Task: estimate the DFT (r2SCAN) result for trigonal CsGaCdCl6 (space group P312).
Answer: bulk modulus 19 GPa

Task: estimate the DFT-PBEsol result for tetragonal Hf4MoGa (space group P4/mcc).
Answer: bulk modulus 132 GPa